First-principles data

When Ti5VC5 [C2/m] is calculated with GGA-PBEsol, the bulk modulus is 241 GPa.